[DFT-r2SCAN] amorphous InGaZnO4 (a-InGaZnO4), O atom (bonded to 3 Ga; 2.62 Å from the defect) at interstitial H (charge -1; as H on metal; nearest metals Zn at 1.6 Å, Ga at 1.8 Å, Ga at 2.7 Å, In at 3.1 Å and Ga at 3.3 Å) (remark: such values missed their lab check; a learned potential made the glass; usually not the lowest form at this charge): quadrupole coupling C_Q of ¹⁷O = 5.74 MHz, field-gradient asymmetry η = 0.37